Simulation summary

[RPBE] Si at the Σ13 (510)[001] symmetric tilt grain boundary in bcc Mo, one solute atom per 0.76 nm² (remark: the same calculation in r2SCAN missed its lab check): ΔE_seg for the most stable segregation site, bulk Mo substitutional reference (negative = attractive) = -0.98 eV